Computed values

Task: estimate the r2SCAN+rVV10 result for C20H20Br4I2N4 (P-1, triclinic).
Answer: hole effective mass at 4° from the normal to the ac plane 2.8 m_0, effective mass of holes in a direction inclined at 24° to [101] 4.1 m_0 and hole effective mass mh* at 18° from [001] 28 m_0

Q: What does r2SCAN+rVV10 give for SnNS (P2_1/c, monoclinic)?
A: The b-axis hole mass mh,b is 0.17 m_0, the hole effective mass along the c axis is 0.21 m_0 and the effective mass of holes normal to the (100) plane is 6.8 m_0.

Q: What does r2SCAN+rVV10 give for Bi2MgTe4 (R-3m, rhombohedral)?
A: The effective hole mass parallel to the ab plane is 0.71 m_0 and the hole effective mass along the c axis is 0.56 m_0.

Q: What does r2SCAN+rVV10 give for C8H9CuN5O3S (P-1)?
A: The effective mass of holes in a direction inclined at 12° to [110] is 1.4 m_0 and the effective mass of holes in a direction inclined at 19° to [1−10] is 2.6 m_0.

Q: What does r2SCAN give for AgCuF3 (C2/c, monoclinic)?
A: The b-axis hole mass mh,b is 4.4 m_0, the hole effective mass mh* at 2° from [001] is 5.4 m_0 and the hole effective mass at 2° from the a* axis is 8.0 m_0.

Task: estimate the r2SCAN+rVV10 result for MnGaSe3 (C2/m, monoclinic).
Answer: effective mass of holes in a direction inclined at 15° to [10−1] 0.39 m_0, effective mass of holes in the [101] direction 1.4 m_0 and b-axis hole mass mh,b 3.7 m_0

Task: estimate the r2SCAN result for K2MgSiO4 (Pca21).
Answer: hole effective mass along the c axis 8.2 m_0, hole mass along the a-axis 8.3 m_0 and b-axis hole mass mh,b 36 m_0

Task: estimate the r2SCAN+rVV10 result for C4H18Cl6Hg3N2O2S2 (P-1, triclinic).
Answer: hole effective mass at 4° from the a* axis 2.3 m_0, effective mass of holes in a direction inclined at 7° to [01−1] 5.3 m_0 and effective mass of holes in a direction inclined at 9° to [011] 12 m_0

Task: estimate the r2SCAN+rVV10 result for CsLiHgTe2 (I-4m2, tetragonal).
Answer: effective hole mass parallel to the ab plane 1.2 m_0 and hole effective mass along the c axis 0.66 m_0

Task: estimate the r2SCAN+U result for KCrMo2O8 (P-3m1, trigonal).
Answer: effective hole mass parallel to the ab plane 3.3 m_0

Q: What does r2SCAN give for Ra2HgF6 (Immm, orthorhombic)?
A: The hole mass along the a-axis is 2.8 m_0, the b-axis hole mass mh,b is 8.9 m_0 and the hole effective mass along the c axis is 24 m_0.

Task: estimate the r2SCAN+U result for Sr4TiMo3O12 (P2/m, monoclinic).
Answer: effective mass of holes in the [10−1] direction 2.6 m_0, b-axis hole mass mh,b 2.6 m_0 and effective mass of holes in the [101] direction 17 m_0

Task: estimate the r2SCAN result for Ba2La(CO3)3F (P21/m).
Answer: b-axis hole mass mh,b 1.5 m_0 and hole mass along the a-axis 2.9 m_0

Q: What does r2SCAN+rVV10 give for C12H16Cl2N4O5 (P-1, triclinic)?
A: The hole effective mass at 5° from the normal to the ac plane is 2.2 m_0, the effective mass of holes in a direction inclined at 23° to [101] is 11 m_0 and the effective mass of holes in a direction inclined at 6° to [10−1] is 42 m_0.

Task: estimate the r2SCAN result for Sb2(HPO3)3 (P-1, triclinic).
Answer: hole effective mass at 13° from the normal to the ac plane 1.5 m_0, hole effective mass at 12° from the a* axis 2.2 m_0 and hole effective mass mh* at 11° from [001] 5.8 m_0

Q: What does r2SCAN+rVV10 give for PO2 (P2_1/m, monoclinic)?
A: The b-axis hole mass mh,b is 0.71 m_0, the hole effective mass at 17 degrees from the direction perpendicular to the ab plane is 1.4 m_0 and the effective hole mass along a direction 17° from the a axis is 2.4 m_0.

Q: What does r2SCAN give for NaEuP4O12 (P2_1/c, monoclinic)?
A: The b-axis hole mass mh,b is 38 m_0 and the effective mass of holes in a direction inclined at 23° to [101] is 38 m_0.

Q: What does r2SCAN give for Na3In3GeO8 (R-3m, rhombohedral)?
A: The effective hole mass parallel to the ab plane is 2.1 m_0.

Q: What does r2SCAN give for LiAgZrSe3 (P2_1/m, monoclinic)?
A: The b-axis hole mass mh,b is 0.29 m_0, the effective mass of holes in a direction inclined at 17° to [101] is 1.5 m_0 and the effective mass of holes in a direction inclined at 9° to [10−1] is 8.0 m_0.

Q: What does r2SCAN+U+rVV10 give for TlHgMnCl5 (C2/c, monoclinic)?
A: The hole effective mass at 8° from the a* axis is 1.2 m_0, the hole effective mass mh* at 8° from [001] is 14 m_0 and the b-axis hole mass mh,b is 33 m_0.

Q: What does r2SCAN give for YAc(BO3)2 (C2/c)?
A: The b-axis hole mass mh,b is 1.3 m_0, the effective mass of holes in the [101] direction is 1.4 m_0 and the effective mass of holes in a direction inclined at 15° to [10−1] is 7.5 m_0.

Task: estimate the r2SCAN+rVV10 result for Rb2AuI (R-3m, rhombohedral).
Answer: effective hole mass parallel to the ab plane 3.1 m_0 and hole effective mass along the c axis 19 m_0

Q: What does r2SCAN+rVV10 give for C6H9N3S3 (P63/m)?
A: The effective hole mass parallel to the ab plane is 24 m_0 and the hole effective mass along the c axis is 1.4 m_0.

Q: What does r2SCAN+rVV10 give for K3AcNp2Se6 (C2/m, monoclinic)?
A: The b-axis hole mass mh,b is 1.4 m_0, the hole effective mass at 3 degrees from the direction perpendicular to the ab plane is 1.5 m_0 and the effective hole mass along a direction 3° from the a axis is 5.0 m_0.